formula  symmetry  system  lab value  theory  remark  net moment [μB per atom]
tetragonal VNbO₄  P4̄m2  -  -  WC  -  0.3
MnFe2Ni9  P-3m1  -  -  revPBE  -  1.2
monoclinic Rb₃Cr₂O₂F₇  C2/c  -  -  r2SCAN  -  0.3
cubic InRuF₄  P4̄3m  -  -  PBEsol  -  0.6
tetragonal V₃Fe₃Co₂  P4̄m2  -0.5% biaxial strain in the (001) plane  -  r2SCAN  doubtful  1.1
ScV3As5  P-62m  at 2 GPa  -  PBEsol  -  0.3
rhombohedral Mo₃Fe₃Al₂  R3̄m  -  -  PW91  -  0.2
filled skutterudite LaFe₄Sb₁₂  -  +1.5% biaxial strain in the (111) plane  -  PBEsol  -  0.1
orthorhombic CrTi₂TaC₄  Cmmm  +2% uniaxial strain along [001]  -  PBE  -  0.0
tetragonal Nd₂CuO₄  I4/mmm  -  -  r2SCAN  -  0.8
hexagonal LaMnP  P6₃/mmc  -  -  PBE  -  1.0
tetragonal EuMnCoAs₂  I4̄m2  +2.4% uniaxial strain along [110]  -  PBEsol  -  1.4
Cu3Au-type MnNi₃  -  -  saturation moment per atom 1.02 μB (atomically ordered)  TPSS  -  1.2
orthorhombic Sr₂Mn₂O₅  Pbam  +0.75% biaxial strain in the (010) plane  -  PBEsol  not the ground state  0.9
orthorhombic RuCo  Cmmm  -  -  WC  -  1.2
hexagonal Co₃Rh  P6̄m2  -  -  LDA  -  1.3
tetragonal Sr₂ZrRuO₆  I4/m  at 4.5 GPa  -  PBEsol  -  0.2
MnSnO3  R-3  on the lattice of MnGeO3  -  r2SCAN  -  0.0
FeNiP  Pm  +2% biaxial strain in the (010) plane, other dimensions held  -  PBE  -  0.4
orthorhombic FeNbO₄  Cmmm  spins alternating (001) planes  -  LDA  -  0.0
tetragonal FePtCo₆  P4/mmm  -  -  RPBE  -  1.6
cubic FeAl  Pm3̄m  -1% uniaxial strain along [001]  -  PBE  -  0.4
trigonal Co₅Ag₂Cu  P3m1  -  -  LDA  -  1.0
CrOsO5  C2/c  -  -  PBE+U  -  0.0
tetragonal TiCo₂Ta  P4/mmm  -  -  PBE  not the ground state  0.6
tetragonal MnRuCo₂Pt₂Ni₂  P4/mmm  -3.6% biaxial strain in the (001) plane  -  PBEsol  -  1.0
tetragonal FeNiO₂  P4/mmm  -  -  HSE06  -  1.5
trigonal HfVNbS₆  P3m1  -  -  LDA  -  0.1
cubic Fe₃GaP  Pm3̄m  -  -  PBEsol  -  1.1
gamma-HFeO₂  Cmcm  -  -  LDA  not the ground state  1.1
CoVS₂Br₂  -  sheet, +2.25% biaxial strain in its plane  -  HSEsol  doubtful: the run may have ended in a false, metastable or unconverged electronic or spin state  0.3
trigonal V₂SSe₃  P3m1  -  -  r²SCAN+rVV10  -  0.3